Computed values

* wurtzite AlN with Sc on 41.7% of the cation sites, with the dopants confined to every second basal plane, stress-free, Al28Sc20N48 cell, single domain: r2SCAN meta-GGA piezoelectric constant e33 1.87 C/m², piezoelectric constant e31 -0.57 C/m², piezoelectric constant e15 -0.29 C/m², piezoelectric constant e31,f of a clamped film -1.67 C/m²
* Pca21-phase HfO2 doped with 3.12% Al and 3.12% Gd (cation-site basis) and containing 1.56% compensating O vacancies (O-site basis), mechanically free, single Hf30AlGdO63 SQS, monodomain, long axis as 1, polarization as 3, sign of P taken from the fluorite reference: r2SCAN+rVV10 (remark: not checked against measurements) piezoelectric constant e33 -1.45 C/m², piezoelectric constant e31 -1.70 C/m², piezoelectric constant e32 -1.41 C/m², piezoelectric constant e15 -0.22 C/m², piezoelectric constant e24 0.68 C/m²